Computed values

PBEsol on HSE06 geometries predicts that oxygen-site sulfur in bixbyite indium oxide (No. 206) (charge +3, spin 1/2, about C1 symmetry, nucleus: O with 1 S at 1.59 Å and 2 In at 2.42 to 2.44 Å, 1.59 Å from the atom with the most spin) (remark: this charge is never the stable one) has an isotropic ¹⁷O hyperfine coupling a of -8.76 MHz, an axial ¹⁷O hyperfine coupling b (A∥ = a + 2b) of -32.7 MHz, a quadrupole coupling eQVzz/h of ¹⁷O of -8.69 MHz and a net spin on the atom (in its Voronoi cell) of 0.192 electrons. LAK on r²SCAN geometries predicts that a hydroxyl's H at interstitial H (charge -1; with two electrons trapped on metals) in non-crystalline In–Ga–Zn oxide with [In]:[Ga]:[Zn] = 1:2:1 (remark: such values missed their lab check, which had only other elements; a learned potential made the glass; some sites may ionize in a larger cell; most sites include a lasting rearrangement of the glass; most sites are probably less stable than at charge +1) has a size of the quadrupole coupling C_Q of ²H (mean over 16 sites) of 0.240 MHz, a size of the quadrupole coupling C_Q of ²H (lowest of 16 sites) of 0.168 MHz, a size of the quadrupole coupling C_Q of ²H (highest of 16 sites) of 0.303 MHz, a scatter (1σ) of the size of the quadrupole coupling C_Q of ²H (over 16 sites) of 0.053 MHz, a size of the quadrupole coupling C_Q of ²H (mean over the 3 sites where its O is bonded to 1 Ga and 1 Zn) of 0.248 MHz and a size of the quadrupole coupling C_Q of ²H (mean over the 5 sites where its O is bonded to 1 In and 1 Ga) of 0.217 MHz. GGA-PBEsol predicts that Y on Hf's site in a stack of monoclinic HfO₂(001) between Ti₃AlC(001) electrodes (at interface 1, 2.9 Å from the electrode's outer plane, bonded to 6 O, 7.5×10¹³ per cm²) (remark: one site in one model; not checked against measurements) has a formation energy at the electrode's Fermi level (against hcp Y and hcp Hf) of -1.36 eV. rev-vdW-DF2 gives an ordered monolayer of the carboxylic acid C12H24O2 (R-COOH → RCOO* + H*, R = undecyl, H* on a surface anion) on (001) face of bare monoclinic HfO₂ (remark: this kind of calculation missed its lab check; at one density or more, includes a rearrangement of the surface) a packing density with the lowest energy per molecule (out of 2.53 and 3.79) of 2.53 molecules/nm². HSE predicts that Mg on Al's site next to a vacancy of Al in wurtzite AlN (P63mc) (in its lowest form at each charge) (remark: the pair may not be bound; not checked against measurements) has a lowest principal value of the elastic dipole (positive if it expands the crystal) (charge -2, Fermi level at the valence band top) of -3.0 eV, a middle principal value of the elastic dipole (positive if it expands the crystal) (charge -2, Fermi level at the valence band top) of 20.8 eV and a highest principal value of the elastic dipole (positive if it expands the crystal) (charge -2, Fermi level at the valence band top) of 24.2 eV. transition-state theory on r²SCAN+rVV10 gives MoO2Cl2 adsorbed on a full inhibitor layer of benzotriazole (bound by benzotriazole + NH2* → C6H4N3* + NH3; 3.4 per nm²) on amorphous Si₃N₄ with 4.3 NH₂ and 4.3 NH per 100 Å² of surface (supercell area of 1.16 nm²) (remark: not checked against measurements; one patch of a glass that a learned potential made; the slab has a lower form; with estimated vibrations) a Arrhenius activation energy of molecular desorption (400 °C) of 0.81 eV, a log10 of the prefactor of molecular desorption in s⁻¹ (400 °C) of 17.7, a log10 of the rate constant of molecular desorption in s⁻¹ (250 °C) of 9.9, a log10 of the rate constant of molecular desorption in s⁻¹ (400 °C) of 11.7 and a log10 of the rate constant of molecular desorption in s⁻¹ (550 °C) of 12.7. r²SCAN ΔSCF on r²SCAN+rVV10 geometries gives a surface Si atom (bonded to 3 Ti, and to C and Co of the adsorbate; 0.2 Å above the adsorbate-free surface's top heavy atom) beside reacted CoCp(CO)2 (split into C5H5Co (on Si and Ti), CO (on Ti) and CO (on Si and Ti)) on clean C54-TiSi₂(001) (adsorbed at an areal density of 0.64/nm²) (remark: its lab check passed, but had no case like this; the thin slab distorts; the surface is metastable, as it has a lower form; other products may be lower) a core-level Si 2p3/2 binding energy (from the Fermi level, calibrated to one measured line) of 99.17 eV, a core-level Si 2p3/2 binding-energy shift (relative to the substrate's own line) of 0.20 eV, an initial-state part of the Si 2p3/2 shift (relative to the substrate's own line) of 0.08 eV and a final-state (screening) part of the Si 2p3/2 shift (relative to the substrate's own line) of 0.12 eV. transition-state theory on HSE06-D3(BJ)//r²SCAN+rVV10 gives GeH4 adsorbed on amorphous SiO₂ with 4.1 OH/nm² (1.45 nm² surface unit cell, gas-phase pressure of 10 Pa) (remark: not checked against measurements; one patch of a glass that a learned potential made; the reference surface relaxed to a lower form; the slab has a lower form) a log10 of the equilibrium fractional coverage by the intact molecule, ignoring reactions (250 °C) of -7.0.